| formula | symmetry | method | volume [Å^3/atom] |
|---|---|---|---|
| Ag2TiSeTe2 | Cmc21, No. 36 | PET-OMat-S (machine-learned potential) | 30.0 |